First-principles data

compound & space group & functional & intrinsic thermopower at 600 K [μV/K] & intrinsic thermopower at 900 K [μV/K] \\
\hline
Ag2GaAlTe4 & I-4 & r²SCAN with spin–orbit coupling & -490 & -269 \\